| formula | space group | case | functional | result |
|---|---|---|---|---|
| CuSc4AlTe8 | P-42m, #111 | at the lattice parameters of CuIn4AlTe8 | r²SCAN+rVV10+SOC | computed minimum direct energy gap 1.012 eV |
| CaZrGeO5 | C2/c, #15 | (001)-plane biaxial strain: +1.6% | r²SCAN+SOC | average volume per atom 13.7 A^3/atom |
| Ga2B4As3Sb3 | P3m1 | +2% biaxial strain in the (0001) plane, other dimensions held | HSE | computed band gap 0.71 eV |
| Lu2IrNi3 | R-3m, #166 | - | r²SCAN | formation energy -0.62 eV atom⁻¹ |
| PtNiSi | P3m1, #156 | +1.2% uniaxial deformation along [1-100] | r²SCAN+SOC | average volume per atom 13.5 A^3/atom |
| CsFeF6 | R-3m, #166 | - | GGA-PBEsol | shear modulus (VRH average) 5.24 GPa; Young's modulus E in the Hill approximation 13.88 GPa; C11 22.85 GPa; C12 9.63 GPa; C13 5.87 GPa; C33 30.35 GPa |
| LiLa2CuO2Te2 | P-4m2, #115 | - | MACE-MPA-0 (machine-learned potential) | C44 28.26 GPa; VRH Poisson's ratio 0.291; polycrystalline longitudinal elastic wave velocity v_l 4.121 km s⁻¹; transverse acoustic velocity v_T in polycrystalline form 2.238 km s⁻¹; Debye temperature derived from elastic moduli 269.9 K |
| Ca2O2Cl3 | C2/m, #12 | -3% strain along [100], no Poisson relaxation | AM05 | DOS within ~0.2 eV of E_F 0.649 states/eV per atom |